Within HSE06 on r²SCAN geometries, an O atom (bonded to 1 In, 2 Ga and 1 Zn at 1.91 to 2.33 Å) in a-InGaZnO₄ (pristine, quenched model 1) (remark: such values missed their lab check; a learned potential made the glass) is found to have a quadrupole coupling C_Q of ¹⁷O of -3.08 MHz.